## AgAu4 (#166), (10-11) surface, thickness t = 9.9 Å
PBEsol results
work function: 5.05 eV

## As2Nb (#12), (100) surface, thickness t = 16.4 Å
PBE results
work function: 4.72 eV

## HfTi2 (#12), (100) surface, thickness t = 10.6 Å
PBE results
work function: 3.43 eV

## AlSiSr (#187), (11-20) surface, thickness t = 8.5 Å
r2SCAN results
work function: 3.74 eV

## CoAg (P-6m2), (11-20) surface, 8.0 Å film
WC results
work function: 4.06 eV

## HfSi6Ta2 (#21), (001) surface, thickness t = 19.9 Å
PBEsol results
work function: 4.23 eV

## Ti2O3 (R-3c), (0001) surface, 9.2 Å film
PBEsol+D3(BJ) results
work function: 3.19 eV
expt.: Ti2O3 (R-3c): work function 3.9 eV (single crystal, (10-12) face, UHV cleaved)

## GeSb2Te4, neutral vacancy on the Te sublattice (V_Te) (next to 6 Sb) in a sheet, supercell size: 28 atoms
r2SCAN results
remark: doubtful
work function: 4.40 eV

## Al3C3Zn (#160), (11-20) surface, thickness t = 8.4 Å
LDA results
work function: 4.97 eV

## ZrSnS2Se2 (Pm), sheet, 2 layers
PBE+D3(BJ) results
remark: doubtful
work function: 6.02 eV

## anti-NiAs-type NNb, (10-10) surface, thickness t = 10.2 Å
PBEsol results
work function: 3.77 eV
expt.: NNb (phase not stated): work function 3.92 eV

## ordered NbAs0.5P0.5 (#44), (010) surface, thickness t = 6.8 Å
PBEsol results
work function: 4.67 eV

## HfTe3, neutral Hf vacancy in a sheet, 32-atom cell
r2SCAN results
remark: doubtful
work function: 5.06 eV

## Cu5Ni2 (#12), (100) surface, thickness t = 4.1 Å
PBEsol results
work function: 4.66 eV

## Cl4FeMn (#12), freestanding sheet, 2L
LDA results
work function: 5.56 eV

## HfSTe (#156), freestanding sheet, 2L
LDA results
remark: doubtful
work function: 4.94 eV